With MACE-MPA-0 (machine-learned potential), we obtain for La2Ag4CaCd (P4/mmm, No. 123) an E_f of -0.30 eV atom⁻¹.